{"formula": "D024 TiPd3", "case": "Bi-for-Ti substitution (site 2 of 2), 1 in 12", "xc": "HSE06 hybrid DFT", "density of states within about 0.4 eV of the Fermi level [states/eV per atom]": 0.279}
{"formula": "Mn2ZrWO8", "sg": "#65", "case": "(010) facet, 10.5 Å film", "xc": "HSE06 hybrid DFT", "remark": "not the ground state; doubtful: it includes the strain energy of another functional's geometry", "surface energy [J/m2]": 0.2}
{"formula": "Cs2OsZnC6N6", "sg": "Fm-3m", "case": "Ir substituting for Os, 1 in 4", "xc": "r2SCAN meta-GGA", "lattice constant a [Å]": 10.62, "mean distance from the doped site to its 6 nearest neighbours [Å]": 2.007, "change in volume per atom [%]": -0.108}
{"formula": "Ag4Zn", "sg": "#12", "case": "Cu-for-Ag substitution (next to 8 Ag and 4 Zn), 1 in 28", "xc": "r2SCAN meta-GGA", "substitution energy [eV]": 0.2}
{"formula": "Ba5Mg4Ga", "sg": "#123", "case": "(101) facet, 8.1 Å film", "xc": "HSEsol+SOC", "work function [eV]": 2.7}
{"formula": "Nb5Al3", "sg": "#140", "case": "(101) facet, 4.5 Å film", "xc": "vdW-DF3-opt2", "work function [eV]": 4.2}
{"formula": "TaSnSe2", "sg": "P63/mmc", "xc": "r2SCAN+rVV10", "remark": "doubtful", "density of states within about 0.4 eV of the Fermi level [states/eV per atom]": 0.383}
{"formula": "Rb2AuBi", "sg": "#63", "case": "Ba-for-Rb substitution, 1 in 16", "xc": "r2SCAN meta-GGA", "lattice constant a [Å]": 11.20, "lattice constant b [Å]": 7.996, "lattice constant c [Å]": 7.164, "mean distance from the doped site to its 15 nearest neighbours [Å]": 4.114, "change in volume per atom [%]": 0.309}
{"formula": "NaLiZnO2", "sg": "#12", "case": "(100) facet, 21.1 Å film", "xc": "HSE06 hybrid DFT", "computed smallest direct gap [eV]": 3.385}
{"formula": "ZrCu2Ga", "sg": "#225", "case": "(110) facet, 6.5 Å film", "xc": "DFT (PBEsol)", "surface energy [J/m2]": 1.8}
{"formula": "NbRu2Al", "sg": "#123", "case": "(110) facet, 4.4 Å film", "xc": "DFT-LDA", "remark": "doubtful", "work function [eV]": 4.6}
{"formula": "Zr8N3O2", "sg": "#12", "xc": "DFT (PBEsol)", "remark": "without LO-TO splitting", "highest zone-center phonon frequency [cm-1]": 561}
{"formula": "ordered AlP0.8Sb0.2", "sg": "#160", "xc": "r2SCANh", "computed widest gap near the Fermi level [eV]": 0.683, "computed gap between filled and empty levels [eV]": 0.683}
{"formula": "ZrIn2Ga", "sg": "#139", "case": "(100) facet, 8.2 Å film", "xc": "HSE06 hybrid DFT", "computed band gap [eV]": 0.0}
{"formula": "Ba2Ru7O18", "sg": "P-1", "xc": "SOGGA", "density of states within about 0.4 eV of the Fermi level [states/eV per atom]": 0.673, "spin polarisation near the Fermi level [%]": -3.00, "largest spin moment on one atom [μB]": 0.748}
{"formula": "Y3Sc2In2N7", "sg": "#160", "case": "neutral H interstitial defect, 42-atom cell, from the pure elements", "xc": "DFT (PBEsol)", "formation energy [eV]": 0.8}